Calculated properties

When bcc Mo symmetric tilt Σ9 (221)/[1-10] GB with La solute (solute swapped for a Mo atom 1.1 Å from the plane of the boundary, one per 0.89 nm² of boundary area) is calculated with r²SCAN (remark: this method missed its lab check), the dopant or impurity segregation energy, bulk Mo substitutional site as zero (negative if trapped) is -1.74 eV.